- WTa₄Se₁₀, antimony-on-tantalum substitution (site 4 of 4) in a sheet, site fraction 1/8: MACE-MPA-0 (machine-learned potential) energy of substitution 2.91 eV
- cotunnite-type CaF₂, barium-on-calcium substitution, site fraction 1/8: r²SCAN+D3(BJ)-ATM energy of substitution 0.81 eV